Simulation summary

- tetragonal Sr2TaIr4Ge3 (P-4m2): DFT (r2SCAN) Ta NQCC (absolute value) 130 MHz, highest zero-field quadrupole resonance frequency of the Ta nuclei 27.8 MHz
- monoclinic CoMn2Te4 (C2/m): r2SCAN+SOC Mn orbital moment for magnetization along [1 0 0.90] 0.038 μ_B, Mn orbital moment for magnetization along [0.03 0 1] 0.047 μ_B
- a-Sb0.18Se0.82: DFT (r2SCAN) static relative permittivity 12.089
- Bi2FeInO6 (R3): r2SCAN+SOC Fe orbital moment for magnetization along [0.16 0.29 1] 0.017 μ_B, Fe orbital moment for magnetization along [−0.05 1 −0.03] 0.016 μ_B
- hexagonal Y3Mn2C6 (P6_3/m): DFT (r2SCAN) spin-wave stiffness constant D 910 meV Å², exchange stiffness constant Aex 7.5 pJ/m
- R-niobia, O self-interstitial, in the growth that favours it most: r2SCAN with HSE06 band edges (remark: further charges may be stable) defect formation energy at mid-gap 1.80 eV
- triclinic CsGeTaS5 (P-1), hole-type charge carriers: r2SCAN+SOC (remark: The undoped crystal's own electrons and holes change the coefficient by 10 μV/K or more up to 10¹⁸ per cm³ at 900 K, and the second set's often at heavier doping and lower temperature too. Those values hang on the gap, and on giving electrons and holes the same relaxation time. r2SCAN usually makes a gap too narrow. HSE06 gives these bands a gap of 1.70 eV) peak relaxation-time-normalized power factor at 900 K 24 ×10¹⁰ W/(m K² s)
- orthorhombic RbKPt2O4 (Amm2): r2SCAN shifted to the HSE06 gap index of refraction n for 589 nm light 1.27